Relaxed structures from a DFT study of an adlayer of AlF on Al-terminated NiAl(100)

They can include metastable forms and reference structures, such as a clean host or a free molecule. Learned potentials proposed many of the starting structures, and made any amorphous part.

A slab (Al59F11Ni36), relaxed in rev-vdW-DF2 with the first 48 atoms held:
106
Lattice="10.3862 0 0 -3.9947 9.5872 0 0 0 25" pbc="T T F"
Al 1.997 0.4 6
Al 5.992 1.198 6
Al -0.399 1.997 6
Al 3.595 2.796 6
Al 7.59 3.595 6
Al 1.198 4.394 6
Al 5.193 5.193 6
Al -1.198 5.992 6
Al 2.796 6.791 6
Al 6.791 7.59 6
Al 0.399 8.389 6
Al 4.394 9.188 6
Ni 0 0 7.44
Ni 3.995 0.799 7.44
Ni 7.989 1.598 7.44
Ni 1.598 2.397 7.44
Ni 5.593 3.196 7.44
Ni -0.799 3.995 7.44
Ni 3.196 4.794 7.44
Ni 7.19 5.593 7.44
Ni 0.799 6.392 7.44
Ni 4.794 7.19 7.44
Ni -1.598 7.989 7.44
Ni 2.397 8.788 7.44
Al 1.997 0.4 8.881
Al 5.992 1.198 8.881
Al -0.399 1.997 8.881
Al 3.595 2.796 8.881
Al 7.59 3.595 8.881
Al 1.198 4.394 8.881
Al 5.193 5.193 8.881
Al -1.198 5.992 8.881
Al 2.796 6.791 8.881
Al 6.791 7.59 8.881
Al 0.399 8.389 8.881
Al 4.394 9.188 8.881
Ni 0 0 10.321
Ni 3.995 0.799 10.321
Ni 7.989 1.598 10.321
Ni 1.598 2.397 10.321
Ni 5.593 3.196 10.321
Ni -0.799 3.995 10.321
Ni 3.196 4.794 10.321
Ni 7.19 5.593 10.321
Ni 0.799 6.392 10.321
Ni 4.794 7.19 10.321
Ni -1.598 7.989 10.321
Ni 2.397 8.788 10.321
Al 2.015 0.393 11.741
Al 5.973 1.237 11.715
Al -0.389 1.968 11.74
Al 7.561 3.584 11.729
Al -1.185 5.974 11.709
Al 6.794 7.592 11.721
Al 0.406 8.391 11.719
Al 4.418 9.197 11.743
Al 3.589 2.839 11.78
Al 1.217 4.382 11.768
Al 5.155 5.182 11.764
Al 2.797 6.788 11.752
Ni -0.849 3.933 13.094
Ni 7.187 5.569 13.088
Ni -1.6 7.944 13.117
Ni 2.417 8.912 13.119
Ni 4.035 0.87 13.177
Ni 7.918 1.605 13.158
Ni 1.641 2.317 13.238
Ni 0.782 6.38 13.213
Ni 4.853 7.216 13.159
Ni -3.954 9.564 13.236
Ni 5.599 3.184 13.269
Ni 3.141 4.829 13.406
Al -0.496 2.001 14.55
Al -1.29 5.93 14.534
Al 2.816 7.034 14.512
Al 0.423 8.421 14.485
Al 2.076 0.27 14.613
Al 1.03 4.281 14.613
Al 5.26 5.205 14.599
Al 7.59 3.602 14.716
Al 6.817 7.516 14.657
Al 4.431 9.248 14.665
Al 5.991 1.177 14.769
Al 3.667 2.779 14.783
Al 2.947 5.125 16.216
Al 0.594 6.33 16.302
Al 1.498 2.005 16.47
Al -0.87 8.604 16.753
Al -1.584 4.65 16.934
Al 4.101 7.739 16.889
Al 6.623 8.897 16.939
Al 9.137 1.516 17.025
Al 5.857 5.782 17.053
Al 5.97 0.538 17.32
Al 4.094 3.043 17.515
F -0.234 5.523 17.831
F 7.577 1.268 17.937
F -1.226 3.169 17.939
F 7.508 5.562 17.851
F 2.76 8.543 17.897
F 0.352 9.273 17.888
F 2.574 2.062 18.009
F 5.415 4.255 18.013
F 3.009 4.493 17.962
F -2.196 8.411 17.967
F 5.167 1.867 18.355

A slab (Al59F11Ni36), relaxed in rev-vdW-DF2 with the first 48 atoms held:
106
Lattice="10.3862 0 0 -3.9947 9.5872 0 0 0 25" pbc="T T F"
Al 1.997 0.4 6
Al 5.992 1.198 6
Al -0.399 1.997 6
Al 3.595 2.796 6
Al 7.59 3.595 6
Al 1.198 4.394 6
Al 5.193 5.193 6
Al -1.198 5.992 6
Al 2.796 6.791 6
Al 6.791 7.59 6
Al 0.399 8.389 6
Al 4.394 9.188 6
Ni 0 0 7.44
Ni 3.995 0.799 7.44
Ni 7.989 1.598 7.44
Ni 1.598 2.397 7.44
Ni 5.593 3.196 7.44
Ni -0.799 3.995 7.44
Ni 3.196 4.794 7.44
Ni 7.19 5.593 7.44
Ni 0.799 6.392 7.44
Ni 4.794 7.19 7.44
Ni -1.598 7.989 7.44
Ni 2.397 8.788 7.44
Al 1.997 0.4 8.881
Al 5.992 1.198 8.881
Al -0.399 1.997 8.881
Al 3.595 2.796 8.881
Al 7.59 3.595 8.881
Al 1.198 4.394 8.881
Al 5.193 5.193 8.881
Al -1.198 5.992 8.881
Al 2.796 6.791 8.881
Al 6.791 7.59 8.881
Al 0.399 8.389 8.881
Al 4.394 9.188 8.881
Ni 0 0 10.321
Ni 3.995 0.799 10.321
Ni 7.989 1.598 10.321
Ni 1.598 2.397 10.321
Ni 5.593 3.196 10.321
Ni -0.799 3.995 10.321
Ni 3.196 4.794 10.321
Ni 7.19 5.593 10.321
Ni 0.799 6.392 10.321
Ni 4.794 7.19 10.321
Ni -1.598 7.989 10.321
Ni 2.397 8.788 10.321
Al 1.993 0.403 11.72
Al 3.604 2.782 11.722
Al 1.198 4.362 11.726
Al 5.198 5.205 11.734
Al -1.204 5.968 11.749
Al 2.815 6.793 11.739
Al 6.762 7.604 11.71
Al 0.402 8.383 11.716
Al 6.01 1.194 11.754
Al -0.413 2.008 11.763
Al 7.603 3.603 11.763
Al 4.378 9.217 11.755
Ni 10.368 0.001 13.145
Ni 0.838 6.316 13.102
Ni -1.683 7.981 13.113
Ni 3.971 0.797 13.203
Ni 1.652 2.388 13.17
Ni 5.558 3.21 13.159
Ni 3.209 4.756 13.158
Ni 7.158 5.708 13.22
Ni 4.807 7.224 13.188
Ni 2.427 8.767 13.226
Ni -0.75 3.971 13.291
Ni 8.004 1.644 13.379
Al 0.357 8.262 14.43
Al 1.98 0.326 14.577
Al 5.953 1.176 14.578
Al 7.473 3.745 14.555
Al 5.17 5.225 14.613
Al -1.201 6.057 14.616
Al -0.28 1.92 14.655
Al 3.618 2.821 14.698
Al 1.264 4.433 14.685
Al 2.819 6.701 14.651
Al 4.46 9.126 14.718
Al 6.782 7.662 14.764
Al -0.949 3.978 16.26
Al 2.269 8.619 16.318
Al 4.019 0.56 16.418
Al 7.941 1.78 16.395
Al 1.674 2.223 16.548
Al 5.519 2.873 16.769
Al -0.575 7.464 16.838
Al 4.397 5.538 17.01
Al -2.623 8.905 17.125
Al 1.308 5.028 17.357
Al 4.822 8.724 17.415
F 8.589 0.927 17.907
F 1.48 0.998 17.909
F 4.61 1.622 17.858
F 4.998 6.932 17.9
F 1.852 3.385 17.963
F 5.198 4.215 18.003
F -0.392 4.403 17.951
F 2.908 5.538 18.038
F 0.647 6.632 17.96
F 3.069 8.531 18.006
F 6.375 8.775 18.343

A slab (Al60F12Ni36), relaxed in rev-vdW-DF2 with the first 48 atoms held:
108
Lattice="10.3862 0 0 -3.9947 9.5872 0 0 0 25" pbc="T T F"
Al 1.997 0.4 6
Al 5.992 1.198 6
Al -0.399 1.997 6
Al 3.595 2.796 6
Al 7.59 3.595 6
Al 1.198 4.394 6
Al 5.193 5.193 6
Al -1.198 5.992 6
Al 2.796 6.791 6
Al 6.791 7.59 6
Al 0.399 8.389 6
Al 4.394 9.188 6
Ni 0 0 7.44
Ni 3.995 0.799 7.44
Ni 7.989 1.598 7.44
Ni 1.598 2.397 7.44
Ni 5.593 3.196 7.44
Ni -0.799 3.995 7.44
Ni 3.196 4.794 7.44
Ni 7.19 5.593 7.44
Ni 0.799 6.392 7.44
Ni 4.794 7.19 7.44
Ni -1.598 7.989 7.44
Ni 2.397 8.788 7.44
Al 1.997 0.4 8.881
Al 5.992 1.198 8.881
Al -0.399 1.997 8.881
Al 3.595 2.796 8.881
Al 7.59 3.595 8.881
Al 1.198 4.394 8.881
Al 5.193 5.193 8.881
Al -1.198 5.992 8.881
Al 2.796 6.791 8.881
Al 6.791 7.59 8.881
Al 0.399 8.389 8.881
Al 4.394 9.188 8.881
Ni 0 0 10.321
Ni 3.995 0.799 10.321
Ni 7.989 1.598 10.321
Ni 1.598 2.397 10.321
Ni 5.593 3.196 10.321
Ni -0.799 3.995 10.321
Ni 3.196 4.794 10.321
Ni 7.19 5.593 10.321
Ni 0.799 6.392 10.321
Ni 4.794 7.19 10.321
Ni -1.598 7.989 10.321
Ni 2.397 8.788 10.321
Al -0.397 1.95 11.734
Al 3.634 2.799 11.748
Al 7.548 3.597 11.718
Al 1.216 4.396 11.692
Al 5.183 5.206 11.745
Al -1.211 6.022 11.716
Al 0.375 8.389 11.742
Al 2.001 0.354 11.757
Al 5.994 1.206 11.772
Al 2.818 6.8 11.753
Al 6.786 7.616 11.783
Al 4.4 9.191 11.77
Ni -0.857 3.98 13.014
Ni 1.679 2.336 13.08
Ni 7.96 1.682 13.249
Ni 5.604 3.228 13.25
Ni 3.249 4.803 13.218
Ni 7.143 5.604 13.161
Ni 0.811 6.424 13.167
Ni 2.3 8.787 13.21
Ni 4.011 0.768 13.257
Ni 4.816 7.17 13.32
Ni -1.573 7.999 13.305
Ni -3.943 9.56 13.392
Al 1.156 4.336 14.371
Al -0.286 2.136 14.524
Al -1.163 5.883 14.477
Al 4.263 9.23 14.5
Al 2.76 6.771 14.646
Al 2.09 0.457 14.748
Al 3.577 2.782 14.668
Al 7.611 3.722 14.691
Al 6.846 7.473 14.736
Al 5.904 1.239 14.777
Al 5.24 5.156 14.811
Al 0.447 8.363 14.796
Al 10.25 0.009 16.244
Al 8.149 1.696 16.246
Al 2.996 4.694 16.355
Al 0.709 6.187 16.601
Al 4.679 7.51 16.612
Al -1.513 7.772 16.632
Al 0.459 3.473 16.785
Al -1.857 5.128 16.948
Al 2.265 8.372 17.082
Al 2.215 0.956 17.407
Al 5.601 1.62 17.439
Al 5.502 4.912 17.549
F 0.487 0.367 17.938
F 3.814 1.576 17.946
F 7.494 1.709 17.913
F -0.916 3.812 17.945
F 1.5 2.57 17.982
F 3.693 4.728 18.048
F 5.278 6.631 18.147
F 1.446 7.071 18.095
F -1.281 8.917 18.105
F 7.212 5.081 18.197
F 5.727 0.038 18.329
F 5.604 3.229 18.254

A slab (Al60F12Ni36), relaxed in rev-vdW-DF2 with the first 48 atoms held:
108
Lattice="10.3862 0 0 -3.9947 9.5872 0 0 0 25" pbc="T T F"
Al 1.997 0.4 6
Al 5.992 1.198 6
Al -0.399 1.997 6
Al 3.595 2.796 6
Al 7.59 3.595 6
Al 1.198 4.394 6
Al 5.193 5.193 6
Al -1.198 5.992 6
Al 2.796 6.791 6
Al 6.791 7.59 6
Al 0.399 8.389 6
Al 4.394 9.188 6
Ni 0 0 7.44
Ni 3.995 0.799 7.44
Ni 7.989 1.598 7.44
Ni 1.598 2.397 7.44
Ni 5.593 3.196 7.44
Ni -0.799 3.995 7.44
Ni 3.196 4.794 7.44
Ni 7.19 5.593 7.44
Ni 0.799 6.392 7.44
Ni 4.794 7.19 7.44
Ni -1.598 7.989 7.44
Ni 2.397 8.788 7.44
Al 1.997 0.4 8.881
Al 5.992 1.198 8.881
Al -0.399 1.997 8.881
Al 3.595 2.796 8.881
Al 7.59 3.595 8.881
Al 1.198 4.394 8.881
Al 5.193 5.193 8.881
Al -1.198 5.992 8.881
Al 2.796 6.791 8.881
Al 6.791 7.59 8.881
Al 0.399 8.389 8.881
Al 4.394 9.188 8.881
Ni 0 0 10.321
Ni 3.995 0.799 10.321
Ni 7.989 1.598 10.321
Ni 1.598 2.397 10.321
Ni 5.593 3.196 10.321
Ni -0.799 3.995 10.321
Ni 3.196 4.794 10.321
Ni 7.19 5.593 10.321
Ni 0.799 6.392 10.321
Ni 4.794 7.19 10.321
Ni -1.598 7.989 10.321
Ni 2.397 8.788 10.321
Al 1.993 0.416 11.726
Al 3.592 2.78 11.731
Al 7.603 3.596 11.749
Al 1.196 4.356 11.734
Al 5.194 5.208 11.733
Al -1.182 5.969 11.732
Al 2.822 6.802 11.747
Al 6.753 7.601 11.71
Al 0.411 8.387 11.721
Al 4.37 9.197 11.748
Al 6 1.19 11.761
Al -0.404 2.016 11.757
Ni 10.34 0.015 13.146
Ni 0.88 6.309 13.116
Ni -1.683 7.991 13.091
Ni 3.979 0.804 13.239
Ni 1.635 2.395 13.206
Ni 5.54 3.226 13.158
Ni 3.206 4.766 13.17
Ni 7.195 5.663 13.15
Ni 4.798 7.211 13.226
Ni 8.018 1.585 13.283
Ni -0.768 3.964 13.328
Ni 2.43 8.782 13.279
Al 0.346 8.268 14.419
Al 7.478 3.659 14.52
Al 1.961 0.335 14.572
Al 5.988 1.238 14.613
Al -1.149 6.066 14.553
Al -0.344 1.905 14.684
Al 3.641 2.839 14.729
Al 1.257 4.438 14.717
Al 5.191 5.222 14.656
Al 2.832 6.701 14.703
Al 6.771 7.676 14.681
Al 4.443 9.16 14.774
Al -0.96 3.944 16.244
Al 2.197 8.694 16.302
Al 3.992 0.64 16.389
Al 7.273 5.734 16.405
Al 1.649 2.228 16.549
Al 7.833 1.891 16.672
Al -0.587 7.546 16.812
Al 4.157 5.608 17.038
Al 5.465 2.875 17.051
Al -2.648 8.941 17.091
Al 1.213 5.026 17.419
Al 4.703 8.758 17.476
F 1.408 1.011 17.912
F 1.882 3.394 17.944
F 4.471 1.573 17.953
F -0.404 4.326 17.972
F 0.475 6.628 17.963
F 4.781 6.991 17.959
F 2.912 8.624 18.007
F 8.56 0.905 18.076
F 4.783 4.221 18.074
F 7.27 5.628 18.096
F 2.712 5.651 18.161
F 6.342 8.722 18.24

A slab (Al60F12Ni36), relaxed in rev-vdW-DF2 with the first 48 atoms held:
108
Lattice="10.3862 0 0 -3.9947 9.5872 0 0 0 25" pbc="T T F"
Al 1.997 0.4 6
Al 5.992 1.198 6
Al -0.399 1.997 6
Al 3.595 2.796 6
Al 7.59 3.595 6
Al 1.198 4.394 6
Al 5.193 5.193 6
Al -1.198 5.992 6
Al 2.796 6.791 6
Al 6.791 7.59 6
Al 0.399 8.389 6
Al 4.394 9.188 6
Ni 0 0 7.44
Ni 3.995 0.799 7.44
Ni 7.989 1.598 7.44
Ni 1.598 2.397 7.44
Ni 5.593 3.196 7.44
Ni -0.799 3.995 7.44
Ni 3.196 4.794 7.44
Ni 7.19 5.593 7.44
Ni 0.799 6.392 7.44
Ni 4.794 7.19 7.44
Ni -1.598 7.989 7.44
Ni 2.397 8.788 7.44
Al 1.997 0.4 8.881
Al 5.992 1.198 8.881
Al -0.399 1.997 8.881
Al 3.595 2.796 8.881
Al 7.59 3.595 8.881
Al 1.198 4.394 8.881
Al 5.193 5.193 8.881
Al -1.198 5.992 8.881
Al 2.796 6.791 8.881
Al 6.791 7.59 8.881
Al 0.399 8.389 8.881
Al 4.394 9.188 8.881
Ni 0 0 10.321
Ni 3.995 0.799 10.321
Ni 7.989 1.598 10.321
Ni 1.598 2.397 10.321
Ni 5.593 3.196 10.321
Ni -0.799 3.995 10.321
Ni 3.196 4.794 10.321
Ni 7.19 5.593 10.321
Ni 0.799 6.392 10.321
Ni 4.794 7.19 10.321
Ni -1.598 7.989 10.321
Ni 2.397 8.788 10.321
Al -0.402 1.948 11.723
Al 7.555 3.597 11.733
Al 1.224 4.396 11.701
Al 5.191 5.196 11.744
Al -1.21 6.022 11.722
Al 2.821 6.799 11.742
Al 1.991 0.355 11.763
Al 5.987 1.215 11.764
Al 3.627 2.803 11.753
Al 6.795 7.61 11.771
Al 0.37 8.39 11.751
Al 4.397 9.19 11.764
Ni -0.831 3.969 13.032
Ni 1.663 2.344 13.115
Ni 3.975 0.794 13.238
Ni 3.257 4.793 13.246
Ni 7.147 5.614 13.205
Ni 0.836 6.411 13.175
Ni 2.322 8.824 13.202
Ni 7.941 1.653 13.275
Ni 5.603 3.239 13.266
Ni 4.843 7.147 13.259
Ni -1.626 7.992 13.362
Ni -3.962 9.542 13.368
Al 1.149 4.335 14.433
Al -0.333 2.067 14.483
Al -1.144 5.879 14.472
Al 4.298 9.195 14.514
Al 2.83 6.785 14.587
Al 3.6 2.75 14.696
Al 7.618 3.679 14.688
Al 0.408 8.411 14.683
Al 2.028 0.473 14.774
Al 5.895 1.256 14.779
Al 6.761 7.507 14.759
Al 5.264 5.159 14.853
Al 8.133 1.643 16.328
Al 3.013 4.681 16.294
Al 0.818 6.336 16.397
Al 6.221 9.575 16.435
Al -1.553 7.778 16.524
Al 0.309 3.32 16.71
Al 2.328 8.699 16.655
Al 4.626 7.508 16.763
Al -2.082 5.158 16.868
Al 2.221 0.94 17.447
Al 5.506 1.691 17.494
Al 5.392 4.898 17.653
F -0.847 4.12 17.847
F 1.451 2.611 17.907
F 7.387 1.82 17.963
F 3.55 4.687 18.025
F -1.204 8.847 17.995
F 0.588 0.349 18.11
F 3.749 1.574 18.114
F 0.952 6.301 18.1
F 5.682 0 18.17
F 7.132 5.074 18.241
F 5.135 6.576 18.306
F 5.487 3.255 18.416

A slab (Al60F12Ni36), relaxed in rev-vdW-DF2 with the first 48 atoms held:
108
Lattice="10.3862 0 0 -3.9947 9.5872 0 0 0 25" pbc="T T F"
Al 1.997 0.4 6
Al 5.992 1.198 6
Al -0.399 1.997 6
Al 3.595 2.796 6
Al 7.59 3.595 6
Al 1.198 4.394 6
Al 5.193 5.193 6
Al -1.198 5.992 6
Al 2.796 6.791 6
Al 6.791 7.59 6
Al 0.399 8.389 6
Al 4.394 9.188 6
Ni 0 0 7.44
Ni 3.995 0.799 7.44
Ni 7.989 1.598 7.44
Ni 1.598 2.397 7.44
Ni 5.593 3.196 7.44
Ni -0.799 3.995 7.44
Ni 3.196 4.794 7.44
Ni 7.19 5.593 7.44
Ni 0.799 6.392 7.44
Ni 4.794 7.19 7.44
Ni -1.598 7.989 7.44
Ni 2.397 8.788 7.44
Al 1.997 0.4 8.881
Al 5.992 1.198 8.881
Al -0.399 1.997 8.881
Al 3.595 2.796 8.881
Al 7.59 3.595 8.881
Al 1.198 4.394 8.881
Al 5.193 5.193 8.881
Al -1.198 5.992 8.881
Al 2.796 6.791 8.881
Al 6.791 7.59 8.881
Al 0.399 8.389 8.881
Al 4.394 9.188 8.881
Ni 0 0 10.321
Ni 3.995 0.799 10.321
Ni 7.989 1.598 10.321
Ni 1.598 2.397 10.321
Ni 5.593 3.196 10.321
Ni -0.799 3.995 10.321
Ni 3.196 4.794 10.321
Ni 7.19 5.593 10.321
Ni 0.799 6.392 10.321
Ni 4.794 7.19 10.321
Ni -1.598 7.989 10.321
Ni 2.397 8.788 10.321
Al 1.98 0.421 11.713
Al 6.017 1.216 11.748
Al 3.579 2.808 11.743
Al -1.203 5.946 11.728
Al 2.838 6.786 11.734
Al 6.759 7.583 11.738
Al 0.414 8.393 11.705
Al 4.395 9.198 11.738
Al -0.414 2.006 11.766
Al 7.595 3.6 11.785
Al 1.191 4.372 11.755
Al 5.196 5.2 11.78
Ni 0.888 6.373 13.116
Ni -1.629 7.977 13.056
Ni 2.453 8.767 13.14
Ni 4.003 0.82 13.152
Ni 1.567 2.415 13.236
Ni 3.181 4.81 13.242
Ni 6.342 9.581 13.172
Ni 8.039 1.558 13.337
Ni 5.509 3.211 13.262
Ni 7.123 5.673 13.318
Ni 4.793 7.231 13.279
Ni -0.727 3.897 13.403
Al -1.1 6.05 14.435
Al 2.024 0.319 14.469
Al 7.494 3.613 14.528
Al 0.383 8.353 14.484
Al 5.988 1.087 14.58
Al 3.541 2.806 14.643
Al 2.764 6.825 14.727
Al 6.815 7.73 14.738
Al -0.31 1.842 14.784
Al 1.285 4.464 14.768
Al 5.076 5.249 14.793
Al 4.409 9.129 14.843
Al -0.909 3.943 16.316
Al 7.391 5.659 16.259
Al 3.928 0.743 16.419
Al 7.887 1.791 16.581
Al 5.516 2.985 16.592
Al 2.143 8.697 16.567
Al 1.779 2.232 16.722
Al -0.543 7.243 16.702
Al -2.7 9.262 16.95
Al 1.466 4.992 17.419
Al 4.838 5.581 17.479
Al 4.793 8.854 17.581
F 0.819 9.463 17.778
F 6.744 5.574 17.934
F 0.682 6.608 17.917
F -1.596 8.068 17.919
F -0.253 4.362 17.987
F 3.057 5.631 18.007
F 3.059 8.546 18.134
F 8.435 0.997 18.163
F 1.996 3.4 18.163
F 4.914 3.895 18.15
F 4.982 7.168 18.297
F 6.458 9.129 18.289
